1. a-InGaZnO (In:Ga:Zn = 2:2:1), O atom (bonded to 3 In and 1 Zn; 2.64 Å from the defect) at interstitial H (charge -1; as H on metal; nearest metals Zn at 1.6 Å, In at 2.1 Å, Ga at 2.7 Å, In at 2.8 Å and In at 3.3 Å): LAK on r2SCAN geometries (remark: such values missed their lab check; a learned potential made the glass; usually not the lowest form at this charge; includes a lasting rearrangement of the glass) nuclear quadrupole coupling constant C_Q of ¹⁷O -2.33 MHz
2. the gas-phase dissociative electron attachment e⁻ + Ni(CO)2(PMe3) → Ni(CO)2⁻ + PMe3: r2SCAN-D4//ωB97X-D3(BJ) (remark: not checked against measurements; the double hybrid and the other functionals disagree) E_th (thermochemical, 0 K) 0.99 eV
3. aqueous cleavage of the Si-Sb bond of SiH2(OH)-SbH2 (a cluster model of antimony-doped silicon) by HF2⁻, associative pathway, 3 additional explicit waters, etchant concentration 1 mol/L: LC-ωPBE-D3(BJ)/SMD//B3LYP-D4 (remark: this method missed its lab check; the vibrations don't confirm a saddle) ΔG_TS1 relative to the sum of the isolated reactants (Si–F bond making, T = 25 °C) 49.5 kJ/mol
4. Si(100)-(2×1) with two H atoms per dimer, one at each end, C atom (in CH3Zn; bonded to 3 H and Zn) of reacted ZnMe2 (split into CH3Zn (on Si) and CH3 (on Si)), 0.85 nm⁻² coverage: HSE06 ΔSCF on r2SCAN+rVV10 geometries (remark: not checked against measurements; other products may be lower; a charge-transfer final state, so the main line may lie higher) core-level C 1s binding-energy shift (relative to C bonded to 3 H and Zn in gaseous ZnMe2) -1.01 eV
5. one F atom replacing one O atom in amorphous In-Ga-Zn oxide (In:Ga:Zn atomic ratio 2:1:1), at the position of a host O atom formerly bound to In (2.02 Å), In (2.06 Å) and In (2.12 Å): HISS (remark: a learned potential made the glass; not checked against measurements; one site in one model; the ion has left its site, so it's more like an interstitial near a neutral vacancy) (1+/1-) thermodynamic transition level below the conduction band edge -0.42 eV
6. bare Cu(111) slab, reaction Ru(EtCp)2 → Ru(EtCp)* + EtCp* (Ru(EtCp)2 = bis(ethylcyclopentadienyl)ruthenium), A = 0.88 nm² per cell: RPBE//r2SCAN+rVV10 (remark: r2SCAN+rVV10 missed its lab check on barriers; from a constrained structure, not a true saddle) energy barrier with respect to the adsorbed state 1.13 eV, apparent activation energy relative to the separated reactants 1.65 eV
7. fluorine-on-oxygen substitutional defect in InGaZnO4 (amorphous, low density, 4.75 g/cm³), O site, original bond lengths 1.82 Å (Ga), 2.06 Å (In), 2.11 Å (In), Fermi energy at the CBM, relative to ½F2 and ½O2: HSE06 (relaxed in HSE06) (remark: a learned potential made the glass; not checked against measurements; one site in one model; the ion has left its site, so it's more like an interstitial near a neutral vacancy) formation energy in charge state -1 0.45 eV
8. low-density a-SiO2, one Ar atom, bottleneck of one cell, ring = 9 Si + 9 O, d(bottleneck center–nearest atom) = 2.78 Å in the unperturbed host, guest–host d_min = 2.93 Å for Ar···O: r2SCAN on r2SCAN+rVV10 geometries (remark: not checked against measurements; the glass is a bond-switching model) activation energy of permeability (peak of the lowest-barrier path across the glass, gas-phase reference) 0.15 eV, E_TS − E_min for diffusion (TS: highest point of the easiest path through the glass, min: lowest-energy site) 0.22 eV
9. free-standing slab model of the anatase (I41/amd) TiO2 (101) surface containing 4 cation layers, under +2% biaxial strain, clean surfaces: r2SCAN on r2SCAN+rVV10 geometries (remark: not checked against measurements; these methods wrongly put other TiO2 phases below rutile) energy relative to the bulk rutile (P42/mnm) phase without strain 198.8 meV per cation, energy of the equally strained crystal that it was cut from relative to the bulk rutile (P42/mnm) phase without strain -23.5 meV per cation
10. cation–anion co-doped tetragonal ZrO2 (P42/nmc) with V on 12.5% of cation sites and N on 6.25% of anion sites, fully relaxed, single Zr28V4O60N4 SQS: DFT (LDA) (remark: not checked against measurements; the tetragonal cell is distorted, and is tetragonal only on average) mean optical dielectric constant 6.07
11. free-standing HfO2 slab (parent phase: monoclinic P21/c, orientation: (001), cation layers: 6), 2×1 cell, bare, doped with 2 La for Hf and 1 O vacancy per 53 Å² cell, dopants in the outermost cation layer: LDA on r2SCAN+rVV10 geometries (remark: not checked against measurements; includes a lasting rearrangement of the host) energy of solution of lanthanum from hexagonal La2O3, forming monoclinic HfO2 -1.075 eV per La, change in vacuum-level discontinuity on dopant incorporation (surface near the dopants minus remote surface) -1.75 eV
12. gas-phase electron-impact dissociative ionization InCl(NH3) + e⁻ → Cl⁺ + In(NH3) + 2e⁻: ωB97M-V//ωB97X-D3(BJ) (remark: not checked against measurements) E_th (thermochemical, 0 K) 17.56 eV